Simulation summary

| compound | case | method | remark | mean energy of the minority-spin Ga s level in the conduction band (above the valence band edge) [eV] | bottom of the minority-spin Ga s level in the conduction band (above the valence band edge) [eV] | top of the minority-spin Ga s level in the conduction band (above the valence band edge) [eV] | filling of the minority-spin Ga s level in the conduction band [%] | share on Ga of the minority-spin Ga s level in the conduction band [%] |
|---|---|---|---|---|---|---|---|---|
| ZnS in the cubic F-43m structure with 6.25% of the Zn atoms replaced by Ga (1.6×10²¹ cm⁻³) | periodic charge-neutral doping, pristine r2SCAN lattice constants, SOC not included | LAK on r2SCAN geometries | not checked against measurements | 3.52 | 3.29 | 3.59 | 0.0 | 41 |